DFT (PBE) run on ordered Hf₀.₄Ti₀.₆N [#12], uniaxial strain ε = +0.75% along [001] finished: DOS near E_F (about ±0.2 eV) = 0.401 states/eV per atom, strain energy per atom = 0.620 meV atom⁻¹, σ (uniaxial, tension positive) = 2.590 GPa
DFT-LDA run on CoNi₂Cu [#119] finished: DOS near E_F (about ±0.2 eV) = 1.110 states/eV per atom, average Fermi velocity = 2.492 10⁵ m/s, spin polarisation near the Fermi level = -69.58 %, highest spin moment of any atom = 1.680 Bohr magnetons
PET-OMat-S (machine-learned potential) run on Ba₂FeTaO₆ (barium iron tantalate) [#123] (remark: not the ground state) finished: atomic volume = 14 Å^3/atom
DFT (PBEsol) run on ordered CdS₀.₅Te₀.₅ [#156], uniaxial strain ε = +0.5% along [11-20] finished: calculated electronic band gap = 0.0 eV
rev-vdW-DF2 run on PbSnSSe [P-6m2], at 0.5 GPa (remark: doubtful: the gap is so narrow that the bands may be crossed or inverted) finished: calculated electronic band gap = 0.1 eV
vdW-DF-cx run on GaVCGe [P3m1] finished: DOS near E_F (about ±0.2 eV) = 0.639 states/eV per atom, average Fermi velocity = 2.809 10⁵ m/s, spin polarisation near the Fermi level = 32.72 %, highest spin moment of any atom = 0.468 Bohr magnetons
MACE-MPA-0 (machine-learned potential) run on Fe₃CoPd₄Ni₄ [#25], (001)-plane biaxial strain: +1.6% finished: atomic volume = 13 Å^3/atom
BLYP run on CsCl-type AuLi (remark: doubtful) finished: average Fermi velocity = 11.17 10⁵ m/s
LDA (VWN) run on ordered Zr₀.₅Ti₀.₅MoSi₂ [#25], uniaxial strain ε = +2% along [001] finished: DOS near E_F (about ±0.2 eV) = 0.651 states/eV per atom
HSE06@PBE run on Na5H7Se4O18 [P-1], +1.2% biaxial strain in the (010) plane finished: calculated minimum direct energy gap = 5.656 eV
r2SCAN meta-GGA run on ordered Hf₀.₄Zr₀.₆O₂ [#139] finished: electron effective mass = 0.97 m_e
GFN1-xTB (tight binding) run on ordered Sn₀.₂₅Ge₀.₇₅ [#187], (0001)-plane biaxial strain: +1% finished: strain energy per atom = 1.965 meV atom⁻¹, ⟨σ_∥⟩ (tension positive) = 1.184 GPa